ZnGaAlTe₄ (I4̄) | r²SCAN | formation energy per atom -0.52 eV per atom
Sr₂ZnSbP (Cmc2₁) | r²SCAN+rVV10 | formation energy per atom -1.07 eV per atom
rubidium aluminate (Fd3̄m) | r²SCAN | formation energy per atom -2.75 eV per atom
ordered Mg₀.₅Hg₀.₅ (Pm3̄m) | r²SCAN | formation energy per atom -0.23 eV per atom [lab value: formation enthalpy = -56.3 kJ/mol for MgHg (298 K, Knudsen effusion mass spectrometry)]
ZnSc₂Se₄ spinel | HSEsol | formation energy per atom -1.64 eV per atom
Nb₂NiAs (P2₁/m) | r²SCAN | formation energy per atom -0.55 eV per atom
Ba2YInSe5 (Cmc21) | r²SCAN+rVV10 | formation energy per atom -1.94 eV per atom
NiIr3 (I4/mmm) | r²SCAN | formation energy per atom 0.01 eV per atom
MoCr₂B₄ (Immm) | r²SCAN | formation energy per atom -0.41 eV per atom
Ca₂GeVO₆ (P2₁/c) | r²SCAN+U | formation energy per atom -2.75 eV per atom
NaZn₄Sb₃ (P6₃/mmc) | PBEsol | formation energy per atom -0.08 eV per atom
Ba3CaO4 (R-3c) | r²SCAN | formation energy per atom -2.62 eV per atom
Ba₇Al₁₃ (P3̄m1) | r²SCAN | formation energy per atom -0.27 eV per atom
MgAl₂GeN₄ (Pmn2₁) | r²SCAN+rVV10 | formation energy per atom -1.23 eV per atom
La₂SbO (P4/nmm) | r²SCAN+rVV10 | formation energy per atom -2.37 eV per atom
GdCrTeO₆ (P3̄1c) | r²SCAN+U | formation energy per atom -2.38 eV per atom
Li₂Pr₂Cu₁₅ (R3̄m) | r²SCAN | formation energy per atom -0.10 eV per atom
Hf4CuSi4 (C2/m) | r²SCAN | formation energy per atom -0.79 eV per atom
Ti₃Nb (Pmmn) | r²SCAN | formation energy per atom 0.07 eV per atom
digallium tritelluride (Cc) | r²SCANh | formation energy per atom -0.44 eV per atom [lab value: Ga2Te3 (α, F-43m): formation enthalpy = -239 kJ/mol]
Ca₄RhIn (C2/c) | r²SCAN | formation energy per atom -0.42 eV per atom
CuCdAuSiTe₄ (I4̄) | HSE06+D3 | formation energy per atom -0.16 eV per atom
wurtzite aluminium phosphide | r²SCAN | formation energy per atom -0.74 eV per atom [lab value: AlP (F-43m): formation enthalpy = -166.5 kJ/mol (single crystal, 298 K)]
LaY3Se6 (P21/m) | r²SCAN+rVV10 | formation energy per atom -2.25 eV per atom